Calculated properties

NbCl₅ on amorphous Al₂O₃ with 7.2 OH/nm², coverage 0.90 per nm², intact by r²SCAN+rVV10 (remark: one small patch, and a learned potential made the glass; the surface is metastable, as it has a lower form) → shortest bond from adsorbate Nb to surface O 2.12 Å, shortest hydrogen bond (O-H···Cl, from the surface's H to the acceptor) 2.29 Å, largest change in Nb-Cl bond length on adsorption 0.125 Å
NbCl5 adsorbed on Ir(111), with a quarter layer of O in fcc hollows (2×2), coverage 0.98 per nm², intact by vdW-DF2 (remark: partly dissociated, with a bond stretched by over 18%; at best metastable, as a reacted form is lower in r2SCAN+rVV10; a bond of the surface opens) → shortest bond from adsorbate Nb to surface O 1.83 Å